compound  space group  system  theory  energy of formation [eV per atom]
cubic AlZnRhIr  F-43m  -  PET-OMAD-S (machine-learned potential)  -0.69
orthorhombic ZnSn₂O₃  Pmn2₁  sheet, 1L  MACE-MPA-0+D3(BJ) (machine-learned potential)  -1.28